First-principles data

CuAlSSe [Cc]
functional: GGA-PBE
cell parameter a: 7.767 Å
b-axis length: 7.768 Å
cell length c: 6.639 Å
mass density: 4.095 g/cc
average nearest-neighbour interatomic distance: 2.326 Å
β (conventional cell): 125.3 degrees

LiCd [Fd$\bar{3}$m], (311) surface, 7.8 Å thick film
functional: LDA
work function φ: 3.77 eV